{"formula": "Y₃Rh₈Sn", "sg": "R3m", "xc": "r2SCAN meta-GGA", "ρλ figure of merit along the worst transport axis [×10⁻¹⁶ Ω m²]": 19.7}
{"formula": "ScMgInGa", "sg": "Pmmm", "xc": "r2SCAN meta-GGA", "ρλ figure of merit along the worst transport axis [×10⁻¹⁶ Ω m²]": 16.1}
{"formula": "MgMnPt2", "sg": "I4/mmm", "xc": "r2SCAN meta-GGA", "ρλ figure of merit along the worst transport axis [×10⁻¹⁶ Ω m²]": 24.9}
{"formula": "Ca₂GeN", "sg": "Cmcm", "xc": "r2SCAN meta-GGA", "ρλ figure of merit along the worst transport axis [×10⁻¹⁶ Ω m²]": 509}
{"formula": "BaCaPt2As2", "sg": "P-3m1", "xc": "r2SCAN meta-GGA", "ρλ figure of merit along the worst transport axis [×10⁻¹⁶ Ω m²]": 42.0}
{"formula": "Nb4InC2Se", "sg": "P-6m2", "xc": "r2SCAN meta-GGA", "ρλ figure of merit along the worst transport axis [×10⁻¹⁶ Ω m²]": 40.8}
{"formula": "InSn₂Se₃", "sg": "Immm", "xc": "r2SCAN+rVV10", "ρλ figure of merit along the worst transport axis [×10⁻¹⁶ Ω m²]": 36.3}
{"formula": "Mg₂Pt₉Cu", "sg": "P4/mmm", "xc": "r2SCAN meta-GGA", "ρλ figure of merit along the worst transport axis [×10⁻¹⁶ Ω m²]": 9.01}
{"formula": "Sr₂Mg₅Ga₃", "sg": "P4̄m2", "xc": "r2SCAN meta-GGA", "ρλ figure of merit along the worst transport axis [×10⁻¹⁶ Ω m²]": 54.3}
{"formula": "Ni₅Zn₃", "sg": "Cmmm", "xc": "r2SCAN meta-GGA", "ρλ figure of merit along the worst transport axis [×10⁻¹⁶ Ω m²]": 13.1, "spin polarization of the current [%]": 36}
{"formula": "ScMgNi", "sg": "Cmcm", "xc": "r2SCAN meta-GGA", "ρλ figure of merit along the worst transport axis [×10⁻¹⁶ Ω m²]": 13.9}
{"formula": "Ti4IrAg", "sg": "P4/mmm", "xc": "r2SCAN meta-GGA", "ρλ figure of merit along the worst transport axis [×10⁻¹⁶ Ω m²]": 27.6}
{"formula": "Y₂MgZn₃Ga₄", "sg": "P4̄m2", "xc": "r2SCAN meta-GGA", "ρλ figure of merit along the worst transport axis [×10⁻¹⁶ Ω m²]": 33.4}
{"formula": "CaIn2SnTe4", "sg": "P2/m", "xc": "r2SCAN+rVV10", "ρλ figure of merit along the worst transport axis [×10⁻¹⁶ Ω m²]": 43.7}
{"formula": "HfFe₃P₂", "sg": "C2/m", "xc": "r2SCAN meta-GGA", "ρλ figure of merit along the worst transport axis [×10⁻¹⁶ Ω m²]": 56.1, "spin polarization of the current [%]": -30}
{"formula": "Ti₂FeIr₂AgAl₂", "sg": "P4̄m2", "xc": "r2SCAN meta-GGA", "ρλ figure of merit along the worst transport axis [×10⁻¹⁶ Ω m²]": 17.3}